First-principles data

orthorhombic BSe [Fmm2] was studied in RPA@r2SCAN, where its heat of formation equals -0.3 eV/atom.
BeHg3S2Se2 [Fmm2] (+2% biaxial strain in the (001) plane, other dimensions held) was studied in HSE06, where its calculated direct band gap equals 0.975 eV, its elastic strain energy equals 7.476 meV per atom and its average in-plane normal stress (+ tensile, − compressive) equals 2.381 GPa.